Computed values

1. α-cristobalite SiO2(101) with a single-silanol density of 4.9 nm⁻², reaction O-H* + O-SiH2(NEt2)* → (O)2SiH2* + HNEt2 (later ligand exchange; following O-H* + SiH2(NEt2)2 → O-SiH2(NEt2)* + HNEt2; the grafted Si is bonded to one O of the surface), 1.63 nm² surface cell: RPBE//r2SCAN+rVV10 (remark: r2SCAN+rVV10 missed its lab check on barriers) activation energy Ea 0.91 eV, Eb,rev (largest rise from a minimum to a transition state) 0.97 eV
2. Ge(100)-(2×1):H with one H per dimer atom, etch step (*Ge)2(*GeH)Ge(OH) + H2O(g) → (*Ge)(*GeH)Ge(OH)2 + *GeH (H2O breaking the Ge-Ge back bond), 1.28 nm² supercell: RPBE//r2SCAN+rVV10 (remark: r2SCAN+rVV10 missed its lab check on barriers) barrier height ΔE‡ above the adsorbed pre-reaction complex 1.71 eV, barrier height relative to the separated reactants 1.63 eV, back-reaction barrier 0.74 eV